DFT results

Crystal, Symmetry, Case, measured, Functional, Calculated energy gap [eV]
rutile magnesium fluoride, P42/mnm, "(110) surface plane, 9.8 Å film", "bulk MgF2 (P42/mnm): optical gap = 11.8 eV (single crystal, approximate one-photon absorption edge)", HSE06@PBE, 8.12
rhombohedral SrCdF4, R-3m, "(11-20) surface plane, 7.9 Å film", -, revTPSS, 4.33
hexagonal HfN (hafnium mononitride), P63/mmc, "(10-10) surface plane, 10.8 Å film", "bulk HfN (Fm-3m): band gap = 0 eV (a metal, no gap)", rev-vdW-DF2, 0.00
Ag3Zn, -, "(111)-oriented slab, about 9 Å thick, with Sn for the outermost Ag", -, WC, 0.00
orthorhombic LaLuO2Cl2, Imma, -, -, GGA-PBEsol, 4.38
monoclinic SbBr3 (antimony tribromide), C2/m, -, -, HSE06 hybrid DFT, 2.85
monoclinic In3Al2GaP3As3, Cm, "(010) surface plane, 12.3 Å film", -, r2SCAN meta-GGA, 1.43
monoclinic SnPtS2Se2, Pm, "two-dimensional (2D) nanosheet, 1 layer", -, HSE06@PBE, 1.58
trigonal Ag6Al5InO12, P-31m, -, -, HSEsol, 2.69
trigonal Ni6AuCu2Sn3, P-3m1, "(10-10) surface plane, 7.3 Å film", -, GGA-PBE, 0.00
tetragonal AgCuIn2S4, I-4, "(100) surface plane, 5.6 Å film", -, PBE+D3(BJ), 0.86
monoclinic Sb4SeTe5, C2/m, "two-dimensional (2D) nanosheet, 1 layer", -, HSE06@PBE, 0.95